Q: What does r2SCAN give for marcasite-type ruthenium diarsenide?
A: The first moment of the normalized ruthenium partial phonon density of states is 209 1/cm and the first moment of the normalized arsenic partial phonon density of states is 209 1/cm.

Q: What does r2SCAN+rVV10 give for orthorhombic copper indium ditelluride (CuInTe2) (No. 31)?
A: The first moment of the normalized copper partial phonon density of states is 123 1/cm, the first moment of the normalized indium partial phonon density of states is 111 1/cm and the first moment of the normalized tellurium partial phonon density of states is 112 1/cm.

Q: What does r2SCAN give for monoclinic C3N2Ti6 (No. 12)?
A: The first moment of the normalized titanium partial phonon density of states is 300 1/cm, the first moment of the normalized carbon partial phonon density of states is 614 1/cm and the first moment of the normalized nitrogen partial phonon density of states is 523 1/cm.

Task: estimate the r2SCAN result for Mg3MoO6 (R3).
Answer: first moment of the normalized magnesium partial phonon density of states 319 1/cm, first moment of the normalized molybdenum partial phonon density of states 267 1/cm and first moment of the normalized oxygen partial phonon density of states 453 1/cm

Task: estimate the r2SCAN result for glaserite K1.5Na0.5SO4.
Answer: first moment of the normalized potassium partial phonon density of states 129 1/cm, first moment of the normalized sodium partial phonon density of states 196 1/cm, first moment of the normalized sulfur partial phonon density of states 680 1/cm and first moment of the normalized oxygen partial phonon density of states 481 1/cm

Q: What does r2SCAN give for TlFeS2 (C2/m)?
A: The first moment of the normalized thallium partial phonon density of states is 33 1/cm, the first moment of the normalized iron partial phonon density of states is 217 1/cm and the first moment of the normalized sulfur partial phonon density of states is 218 1/cm.

Task: estimate the r2SCAN+U result for orthorhombic HMnNiO3 (No. 36).
Answer: first moment of the normalized nickel partial phonon density of states 232 1/cm, first moment of the normalized manganese partial phonon density of states 281 1/cm, first moment of the normalized oxygen partial phonon density of states 457 1/cm and first moment of the normalized hydrogen partial phonon density of states 1658 1/cm

Q: What does r2SCAN give for orthorhombic AgO4PdRh (No. 74)?
A: The first moment of the normalized silver partial phonon density of states is 99 1/cm, the first moment of the normalized palladium partial phonon density of states is 250 1/cm, the first moment of the normalized rhodium partial phonon density of states is 254 1/cm and the first moment of the normalized oxygen partial phonon density of states is 471 1/cm.